* InGaZnO4 (amorphous, low density, 4.75 g/cm³), O atom (neighbours Ga at 1.80 Å (which has 4 O), In at 2.17 Å (5 O), In at 2.29 Å (5 O)), pristine, quenched model 6: DFT (r2SCAN) (remark: not checked against measurements; a learned potential made the glass) initial-state chemical shift of the O 1s binding energy from its mean in the defect-free film -0.28 eV